Simulation summary

With r2SCAN meta-GGA, we obtain for an O atom (bonded to 1 In and 3 Zn; 3.06 Å from the defect) at interstitial H (charge -1; as a hydroxyl; nearest metals Zn at 2.3 Å, Zn at 2.4 Å, Zn at 2.5 Å, In at 2.5 Å and Zn at 2.7 Å) in amorphous In-Ga-Zn oxide (In:Ga:Zn = 2:1:3) (remark: not checked against measurements; a learned potential made the glass; it may ionize in a larger cell; metals trap two of the electrons, and in HSE06 such forms are almost never as stable as charge +1; includes a lasting rearrangement of the glass; without the cell's charged background, about 0.2 eV higher per unit of positive charge; with the core hole its sign may differ) an initial-state O 1s core-level binding energy shift relative to the O average in the defect-free film of -0.01 eV and a ΔEB(O 1s, initial state) with respect to the same site in the defect-free cell of 0.26 eV.
With r2SCAN meta-GGA, we obtain for an O atom (bonded to 1 In and 2 Ga; 2.54 Å from the defect) at an O vacancy holding two H (charge 0; as two H on metals; the missing O was bonded to 2 In, 1 Ga and 1 Zn; nearest metals In at 1.6 Å, Ga at 1.8 Å, Zn at 2.7 Å, In at 3.3 Å and Ga at 3.8 Å) in amorphous oxide with a metal composition of In:Ga:Zn = 1:3:2 (remark: not checked against measurements; a learned potential made the glass; the structure isn't a minimum in HSE06; includes a lasting rearrangement of the glass; with the core hole its sign may differ) an initial-state O 1s core-level binding energy shift relative to the O average in the defect-free film of -0.35 eV and a ΔEB(O 1s, initial state) with respect to the same site in the defect-free cell of -0.02 eV.
With r2SCAN meta-GGA, we obtain for an O atom (bonded to 2 Ga and 1 Zn; 2.99 Å from the defect) at an O vacancy (charge 0; the missing O was bonded to 2 In and 2 Zn; nearest metals In at 1.7 Å, Zn at 1.9 Å, In at 2.1 Å, Zn at 2.1 Å and Ga at 3.4 Å) in InGaZnO4 (amorphous, low density, 5.24 g/cm³) (remark: not checked against measurements; a learned potential made the glass; with the core hole its sign may differ) an initial-state O 1s core-level binding energy shift relative to the O average in the defect-free film of -0.45 eV and a ΔEB(O 1s, initial state) with respect to the same site in the defect-free cell of 0.16 eV.
With r2SCAN meta-GGA, we obtain for an O atom (bonded to 3 In; 2.83 Å from the defect) at an O vacancy holding one H (charge -1; as H on metal; the missing O was bonded to 3 In; nearest metals In at 2.1 Å, In at 2.4 Å, In at 2.5 Å, In at 3.2 Å and In at 3.6 Å) in amorphous In2O3 (remark: not checked against measurements; a learned potential made the glass; it may ionize in a larger cell; metals trap two of the electrons, and in HSE06 such forms are almost never as stable as charge +1; includes a lasting rearrangement of the glass; without the cell's charged background, about 0.2 eV higher per unit of positive charge; with the core hole its sign may differ) an initial-state O 1s core-level binding energy shift relative to the O average in the defect-free film of -0.37 eV and a ΔEB(O 1s, initial state) with respect to the same site in the defect-free cell of 0.12 eV.
With r2SCAN meta-GGA, we obtain for an O atom (bonded to 4 Zn; 3.09 Å from the defect) at an O vacancy (charge +2; the missing O was bonded to 1 In and 3 Zn; nearest metals Zn at 1.9 Å, In at 2.6 Å, Zn at 2.7 Å, Zn at 2.7 Å and Zn at 3.1 Å) in amorphous oxide of In and Zn in the atomic ratio 1:3 (remark: not checked against measurements; a learned potential made the glass; without the cell's charged background, about 0.2 eV higher per unit of positive charge; with the core hole its sign may differ) an initial-state O 1s core-level binding energy shift relative to the O average in the defect-free film of 0.57 eV and a ΔEB(O 1s, initial state) with respect to the same site in the defect-free cell of 0.09 eV.
With r2SCAN meta-GGA, we obtain for an O atom (bonded to 2 Ga and 1 Zn; 2.82 Å from the defect) at an O vacancy holding two H (charge 0; as two H on metals; the missing O was bonded to 3 Ga; nearest metals Ga at 1.6 Å, Ga at 2.0 Å, Ga at 2.1 Å, Ga at 3.5 Å and Ga at 3.5 Å) in amorphous oxide of Ga and Zn in the atomic ratio 5:1 (remark: not checked against measurements; a learned potential made the glass; with the core hole its sign may differ) an initial-state O 1s core-level binding energy shift relative to the O average in the defect-free film of 0.32 eV and a ΔEB(O 1s, initial state) with respect to the same site in the defect-free cell of 0.21 eV.
Calculations on an O atom (neighbours Ga at 1.82 Å (which has 4 O), Zn at 1.89 Å (4 O), Zn at 2.03 Å (4 O)) in amorphous oxide with a metal composition of In:Ga:Zn = 1:1:2 (pristine, quenched model 3) with r2SCAN meta-GGA (remark: not checked against measurements; a learned potential made the glass) yield an initial-state O 1s core-level binding energy shift relative to the O average in the defect-free film of -0.66 eV.
With r2SCAN meta-GGA, we obtain for an O atom (bonded to 2 In and 1 Ga; 2.76 Å from the defect) at interstitial H (charge -1; as a hydroxyl; nearest metals Ga at 2.5 Å, In at 2.8 Å, Zn at 2.8 Å, Zn at 3.2 Å and Ga at 3.3 Å) in amorphous In-Ga-Zn oxide (In:Ga:Zn = 3:1:2) (remark: not checked against measurements; a learned potential made the glass; it may ionize in a larger cell; metals trap two of the electrons, and in HSE06 such forms are almost never as stable as charge +1; without the cell's charged background, about 0.2 eV higher per unit of positive charge; with the core hole its sign may differ) an initial-state O 1s core-level binding energy shift relative to the O average in the defect-free film of -0.13 eV and a ΔEB(O 1s, initial state) with respect to the same site in the defect-free cell of -0.02 eV.
Calculations on an O atom (bonded to 3 In; 3.57 Å from the defect) at interstitial H (charge -1; as a hydroxyl; nearest metals In at 2.4 Å, In at 2.5 Å, In at 2.6 Å, In at 2.9 Å and In at 3.1 Å) in amorphous In-Ga-Zn oxide (In:Ga:Zn = 10:1:1) with r2SCAN meta-GGA (remark: not checked against measurements; a learned potential made the glass; it may ionize in a larger cell; metals trap two of the electrons, and in HSE06 such forms are almost never as stable as charge +1; without the cell's charged background, about 0.2 eV higher per unit of positive charge; with the core hole its sign may differ) yield an initial-state O 1s core-level binding energy shift relative to the O average in the defect-free film of -0.32 eV and a ΔEB(O 1s, initial state) with respect to the same site in the defect-free cell of 0.12 eV.
With r2SCAN meta-GGA, we obtain for an O atom (bonded to 4 Zn; 3.32 Å from the defect) at an O vacancy (charge 0; the missing O was bonded to 1 In, 1 Ga and 1 Zn; nearest metals Ga at 1.5 Å, Zn at 1.6 Å, In at 2.1 Å, In at 3.2 Å and In at 3.4 Å) in amorphous In-Ga-Zn oxide (In:Ga:Zn = 4:2:3) (remark: not checked against measurements; a learned potential made the glass; with the core hole its sign may differ) an initial-state O 1s core-level binding energy shift relative to the O average in the defect-free film of -0.42 eV and a ΔEB(O 1s, initial state) with respect to the same site in the defect-free cell of -0.05 eV.
With r2SCAN meta-GGA, we obtain for an O atom (bonded to 2 In and 1 Zn; to 2 In and 2 Zn without the defect; 1.45 Å from the defect) at an O vacancy holding two H (charge +2; as one H on metal and a hydroxyl; the missing O was bonded to 1 In and 3 Zn; nearest metals Zn at 1.8 Å, In at 2.0 Å, Zn at 2.4 Å, Zn at 2.4 Å and In at 3.6 Å) in amorphous oxide with a metal composition of In:Ga:Zn = 5:1:6 (remark: not checked against measurements; a learned potential made the glass; includes a lasting rearrangement of the glass; without the cell's charged background, about 0.2 eV higher per unit of positive charge; with the core hole its sign may differ) an initial-state O 1s core-level binding energy shift relative to the O average in the defect-free film of -0.35 eV and a ΔEB(O 1s, initial state) with respect to the same site in the defect-free cell of -0.16 eV.
Calculations on an O atom (bonded to 1 In and 3 Zn; 3.09 Å from the defect) at an O vacancy holding one H (charge +1; as H on metal; the missing O was bonded to 1 Ga and 3 Zn; nearest metals Zn at 1.7 Å, Zn at 1.9 Å, Zn at 2.2 Å, Ga at 2.9 Å and Zn at 2.9 Å) in amorphous oxide with a metal composition of In:Ga:Zn = 1:3:6 with r2SCAN meta-GGA (remark: not checked against measurements; a learned potential made the glass; without the cell's charged background, about 0.2 eV higher per unit of positive charge; with the core hole its sign may differ) yield an initial-state O 1s core-level binding energy shift relative to the O average in the defect-free film of -0.10 eV and a ΔEB(O 1s, initial state) with respect to the same site in the defect-free cell of -0.29 eV.
With r2SCAN meta-GGA, we obtain for an O atom (bonded to 2 In and 2 Ga; 3.35 Å from the defect) at interstitial H (charge -1; as a hydroxyl; nearest metals Ga at 2.6 Å, In at 2.6 Å, In at 2.6 Å, In at 2.7 Å and In at 3.2 Å) in amorphous In-Ga oxide (In:Ga = 1:1) (remark: not checked against measurements; a learned potential made the glass; it may ionize in a larger cell; metals trap two of the electrons, and in HSE06 such forms are almost never as stable as charge +1; without the cell's charged background, about 0.2 eV higher per unit of positive charge; with the core hole its sign may differ) an initial-state O 1s core-level binding energy shift relative to the O average in the defect-free film of 0.09 eV and a ΔEB(O 1s, initial state) with respect to the same site in the defect-free cell of -0.38 eV.
With r2SCAN meta-GGA, we obtain for an O atom (bonded to 1 In and 2 Ga; 2.30 Å from the defect) at an O vacancy holding two H (charge +2; as one H on metal and a hydroxyl; the missing O was bonded to 3 Ga; nearest metals Ga at 2.0 Å, Ga at 2.2 Å, Ga at 2.6 Å, Ga at 3.2 Å and Ga at 3.4 Å) in amorphous oxide of In and Ga in the atomic ratio 1:5 (remark: not checked against measurements; a learned potential made the glass; without the cell's charged background, about 0.2 eV higher per unit of positive charge; with the core hole its sign may differ) an initial-state O 1s core-level binding energy shift relative to the O average in the defect-free film of 0.34 eV and a ΔEB(O 1s, initial state) with respect to the same site in the defect-free cell of 0.65 eV.
Calculations on an O atom (bonded to 2 In and 1 Ga; 2.93 Å from the defect) at interstitial H (charge +1; as a hydroxyl; nearest metals In at 2.6 Å, In at 2.6 Å, In at 3.0 Å, Ga at 3.2 Å and In at 3.8 Å) in amorphous oxide with a metal composition of In:Ga:Zn = 3:1:1 with r2SCAN meta-GGA (remark: not checked against measurements; a learned potential made the glass; without the cell's charged background, about 0.2 eV higher per unit of positive charge; with the core hole its sign may differ) yield an initial-state O 1s core-level binding energy shift relative to the O average in the defect-free film of 0.15 eV and a ΔEB(O 1s, initial state) with respect to the same site in the defect-free cell of 0.01 eV.
With r2SCAN meta-GGA, we obtain for an O atom (bonded to 1 In, 1 Ga and 1 Zn; 3.27 Å from the defect) at interstitial H (charge +1; as a hydroxyl; nearest metals Zn at 2.3 Å, Ga at 2.4 Å, Ga at 2.7 Å, Zn at 2.8 Å and Zn at 3.2 Å) in amorphous In-Ga-Zn oxide (In:Ga:Zn = 1:1:4) (remark: not checked against measurements; a learned potential made the glass; includes a lasting rearrangement of the glass; without the cell's charged background, about 0.2 eV higher per unit of positive charge; with the core hole its sign may differ) an initial-state O 1s core-level binding energy shift relative to the O average in the defect-free film of 0.09 eV and a ΔEB(O 1s, initial state) with respect to the same site in the defect-free cell of 0.12 eV.
With r2SCAN meta-GGA, we obtain for an O atom (bonded to 3 Ga; 3.10 Å from the defect) at interstitial H (charge +1; as a hydroxyl; nearest metals Ga at 2.5 Å, Ga at 2.6 Å, In at 2.7 Å, Ga at 2.7 Å and In at 2.9 Å) in amorphous oxide of In and Ga in the atomic ratio 1:2 (remark: not checked against measurements; a learned potential made the glass; includes a lasting rearrangement of the glass; without the cell's charged background, about 0.2 eV higher per unit of positive charge; with the core hole its sign may differ) an initial-state O 1s core-level binding energy shift relative to the O average in the defect-free film of 0.39 eV and a ΔEB(O 1s, initial state) with respect to the same site in the defect-free cell of 0.64 eV.
With r2SCAN meta-GGA, we obtain for an O atom (bonded to 3 In and 1 Zn; 2.46 Å from the defect) at an O vacancy (charge +2; the missing O was bonded to 4 In; nearest metals In at 2.2 Å, In at 2.4 Å, In at 2.4 Å, In at 2.4 Å and Zn at 3.6 Å) in amorphous oxide with a metal composition of In:Ga:Zn = 5:1:3 (remark: not checked against measurements; a learned potential made the glass; without the cell's charged background, about 0.2 eV higher per unit of positive charge; with the core hole its sign may differ) an initial-state O 1s core-level binding energy shift relative to the O average in the defect-free film of 0.23 eV and a ΔEB(O 1s, initial state) with respect to the same site in the defect-free cell of 0.44 eV.
With r2SCAN meta-GGA, we obtain for an O atom (bonded to 1 In and 2 Ga; 2.58 Å from the defect) at an O vacancy (charge 0; the missing O was bonded to 2 In and 1 Ga; nearest metals In at 2.2 Å, In at 2.3 Å, Ga at 2.9 Å, In at 3.0 Å and Zn at 3.4 Å) in amorphous oxide with a metal composition of In:Ga:Zn = 2:3:1 (remark: not checked against measurements; a learned potential made the glass; it may ionize in a larger cell; with the core hole its sign may differ) an initial-state O 1s core-level binding energy shift relative to the O average in the defect-free film of 0.70 eV and a ΔEB(O 1s, initial state) with respect to the same site in the defect-free cell of 0.13 eV.
Calculations on an O atom (bonded to 2 In and 1 Ga; 3.12 Å from the defect) at an O vacancy (charge 0; the missing O was bonded to 3 In and 1 Ga; nearest metals In at 1.8 Å, Ga at 1.9 Å, In at 2.6 Å, In at 3.4 Å and In at 3.6 Å) in amorphous oxide with a metal composition of In:Ga:Zn = 2:1:1 with r2SCAN meta-GGA (remark: not checked against measurements; a learned potential made the glass; with the core hole its sign may differ) yield an initial-state O 1s core-level binding energy shift relative to the O average in the defect-free film of -0.26 eV and a ΔEB(O 1s, initial state) with respect to the same site in the defect-free cell of -0.11 eV.
With r2SCAN meta-GGA, we obtain for an O atom (bonded to 1 In, 1 Ga and 1 Zn; 3.00 Å from the defect) at an O vacancy (charge +2; the missing O was bonded to 3 Ga; nearest metals Ga at 2.0 Å, Ga at 2.1 Å, Ga at 2.2 Å, Zn at 2.7 Å and Zn at 3.1 Å) in amorphous In-Ga-Zn oxide (In:Ga:Zn = 1:2:1) (remark: not checked against measurements; a learned potential made the glass; without the cell's charged background, about 0.2 eV higher per unit of positive charge; with the core hole its sign may differ) an initial-state O 1s core-level binding energy shift relative to the O average in the defect-free film of -0.48 eV and a ΔEB(O 1s, initial state) with respect to the same site in the defect-free cell of 0.23 eV.
Calculations on an O atom (bonded to 2 Ga and 1 Zn; 2.65 Å from the defect) at interstitial H (charge -1; as H on metal; nearest metals Ga at 1.6 Å, Ga at 2.1 Å, Ga at 2.9 Å, Zn at 3.1 Å and Zn at 3.2 Å) in amorphous oxide of Ga and Zn in the atomic ratio 2:1 with r2SCAN meta-GGA (remark: not checked against measurements; a learned potential made the glass; usually not the lowest form at this charge; includes a lasting rearrangement of the glass; without the cell's charged background, about 0.2 eV higher per unit of positive charge; with the core hole its sign may differ) yield an initial-state O 1s core-level binding energy shift relative to the O average in the defect-free film of -0.04 eV and a ΔEB(O 1s, initial state) with respect to the same site in the defect-free cell of 0.00 eV.
Calculations on an O atom (bonded to 2 In, 1 Ga and 1 Zn; to 1 In, 1 Ga and 1 Zn without the defect; 3.35 Å from the defect) at an O vacancy holding one H (charge -1; as H on metal; the missing O was bonded to 2 In, 1 Ga and 1 Zn; nearest metals Ga at 2.1 Å, In at 2.1 Å, Zn at 2.4 Å, In at 2.5 Å and In at 3.6 Å) in amorphous oxide with a metal composition of In:Ga:Zn = 3:2:1 with r2SCAN meta-GGA (remark: not checked against measurements; a learned potential made the glass; metals trap two of the electrons, and in HSE06 such forms are almost never as stable as charge +1; includes a lasting rearrangement of the glass; without the cell's charged background, about 0.2 eV higher per unit of positive charge; with the core hole its sign may differ) yield an initial-state O 1s core-level binding energy shift relative to the O average in the defect-free film of 0.10 eV and a ΔEB(O 1s, initial state) with respect to the same site in the defect-free cell of 0.22 eV.
Calculations on an O atom (bonded to 1 In and 2 Ga; 3.81 Å from the defect) at interstitial H (charge +1; as a hydroxyl; nearest metals Ga at 2.4 Å, In at 2.5 Å, Ga at 2.5 Å, Zn at 2.6 Å and Ga at 2.9 Å) in amorphous In-Ga-Zn oxide (In:Ga:Zn = 2:2:1) with r2SCAN meta-GGA (remark: not checked against measurements; a learned potential made the glass; without the cell's charged background, about 0.2 eV higher per unit of positive charge; with the core hole its sign may differ) yield an initial-state O 1s core-level binding energy shift relative to the O average in the defect-free film of -0.47 eV and a ΔEB(O 1s, initial state) with respect to the same site in the defect-free cell of 0.04 eV.
Calculations on an O atom (bonded to 3 In and 1 Zn; 2.61 Å from the defect) at an O vacancy holding one H (charge +1; as H on metal; the missing O was bonded to 4 In; nearest metals In at 2.1 Å, In at 2.2 Å, In at 2.8 Å, Zn at 3.2 Å and In at 3.2 Å) in amorphous oxide of In and Zn in the atomic ratio 1:1 with r2SCAN meta-GGA (remark: not checked against measurements; a learned potential made the glass; includes a lasting rearrangement of the glass; without the cell's charged background, about 0.2 eV higher per unit of positive charge; with the core hole its sign may differ) yield an initial-state O 1s core-level binding energy shift relative to the O average in the defect-free film of 0.61 eV and a ΔEB(O 1s, initial state) with respect to the same site in the defect-free cell of 0.51 eV.
With r2SCAN meta-GGA, we obtain for an O atom (bonded to 1 In and 3 Zn; 3.25 Å from the defect) at an O vacancy holding two H (charge +2; as one H on metal and a hydroxyl; the missing O was bonded to 2 In and 2 Zn; nearest metals Zn at 2.0 Å, In at 2.1 Å, In at 2.6 Å, Zn at 3.0 Å and Zn at 3.0 Å) in amorphous oxide of In and Zn in the atomic ratio 1:2 (remark: not checked against measurements; a learned potential made the glass; without the cell's charged background, about 0.2 eV higher per unit of positive charge; with the core hole its sign may differ) an initial-state O 1s core-level binding energy shift relative to the O average in the defect-free film of 0.42 eV and a ΔEB(O 1s, initial state) with respect to the same site in the defect-free cell of 0.27 eV.